DFT results

SCAN run on Zn2N (No. 136) finished: near-Fermi-level density of states (DOS, window half-width ≈ 0.2 eV) = 0.418 states/eV per atom
DFT (PBEsol) run on La4AsP2Se (No. 10) finished: near-Fermi-level density of states (DOS, window half-width ≈ 0.2 eV) = 0.280 states/eV per atom